DFT results

Compound & Space group & System & Functional & Remark & E$_{vac}$ − E$_{F}$ [eV] & experimental value \\
\hline
Ni1 Rb2 S2 & Immm, no. 71 & (100) surface, 10.3 Å film & PBEsol & - & 2.2 & - \\
Y2GeAs & - & (010) film, about 11 Å thick (on the ordered crystal's own axes), with Lu for the outermost Y & optB86b-vdW & - & 4.3 & - \\
Al3 Ni2 Ru1 & P4/mmm, no. 123 & (101) surface, 11.2 Å film & rMS-RPBEl & - & 4.3 & - \\
Ag5 Cu1 & - & (010) film, about 8 Å thick ({11-20} on the underlying hexagonal axes) & BEEF-vdW & - & 4.4 & - \\
Fe1 Rh1 Se2 & P$\bar{4}$m2, no. 115 & sheet, 2 layers & LDA & - & 4.3 & - \\
Ca4La & R-3m & (11-20) surface, 7.6 Å film & vdW-DF3-opt2 & - & 2.9 & - \\
Nb5W4Mo & P4/mmm & (110) surface, 6.8 Å film & PBEsol & - & 4.7 & - \\
MnIr2Ni6 & P-1 & (001) surface, 10.8 Å film & r2SCAN & not the ground state & 4.4 & - \\
Ba2As & Fm-3m & (110) surface, 13.6 Å film & r2SCAN & - & 2.4 & - \\
Cu1 Ni1 Zr2 & P2$_{1}$/m, no. 11 & (010) surface, 8.3 Å film & HSE06 & - & 3.8 & - \\
Co3 Mo1 Si5 & P3m1, no. 156 & (11$\bar{2}$0) surface, 7.5 Å film & HISS & - & 4.9 & - \\
molybdenum hemicarbide & Pnnm, no. 58 & (110) surface, 10.4 Å film & PBEsol & - & 4.0 & Mo2C (phase not stated): work function = 4.74 eV \\
Pd3 Pt1 W2 & - & (110) film, about 9 Å thick (on the ordered crystal's own axes), with Cu for the outermost Pd & r2SCAN & - & 5.0 & - \\
Fe2Zr3Si4 & - & (010) film, about 8 Å thick (on the ordered crystal's own axes), with Mn for the outermost Fe & HISS & doubtful & 4.2 & - \\
In1 Pd1 Pt1 & C2/m, no. 12 & (010) surface, 4.1 Å film & BLYP & - & 4.2 & - \\
Co2 Mo1 & P6$_{3}$/mmc, no. 194 & (10$\bar{1}$0) surface, 12.0 Å film & HSE06 & doubtful & 4.4 & - \\
As2 Pt2 Sr1 & P2$_{1}$/c, no. 14 & (010) surface, 4.5 Å film & PBEsol & - & 3.5 & - \\
BaMgAu2Al2 & P-3m1 & (11-20) surface, 9.0 Å film & r2SCAN & - & 3.5 & - \\
Ag1 B1 Pd1 Pt1 & R3m, no. 160 & (11$\bar{2}$0) surface, 4.6 Å film & r²SCAN+SOC & - & 4.7 & - \\
Pd6InBi2 & - & (10-10) film, about 13 Å thick (on the ordered crystal's own axes), with Ag for the outermost Pd & HSE06 & - & 4.2 & - \\
NbAu2 & P6/mmm & (11-20) surface, 11.6 Å film & r²SCAN+SOC & - & 5.1 & - \\
CoAgCu5 & R3m & (11-20) surface, 3.9 Å film & PBEsol & - & 4.5 & - \\
In2 Sn1 Ti5 & I4/mmm, no. 139 & (100) surface, 8.3 Å film & PBEsol & - & 4.2 & - \\
Co2 Ni4 Pd3 & C2/m, no. 12 & (110) surface, 10.2 Å film & r2SCAN & - & 4.5 & - \\